{"compound": "amorphous HfO2 with 6.7 OH per nm²", "system": "tetrakis(dimethylamido)hafnium adsorbed on a full inhibitor layer of CF3C2H4SH (bound by CF3C2H4SH + OH* → C3H4SF3* + H2O; 3.3 per nm²), less one molecule per cell,, 1.19 nm² cell", "method": "rev-vdW-DF2//r²SCAN+rVV10", "remark": "not checked against measurements; one patch of a glass that a learned potential made", "non-dissociative adsorption energy (negative if bound) [eV]": -0.59}
{"compound": "(2×1)-O/W(110) with 1/2 ML of O at 3-fold sites", "system": "bis(ethylcyclopentadienyl)ruthenium adsorbed on a full inhibitor layer of aniline (bound by aniline → C6H6N* + ½ H2; 3.5 per nm²), less one molecule per cell,, simulation cell cross-section 1.70 nm²", "method": "rev-vdW-DF2//r²SCAN+rVV10", "remark": "not checked against measurements", "non-dissociative adsorption energy (negative if bound) [eV]": -0.98}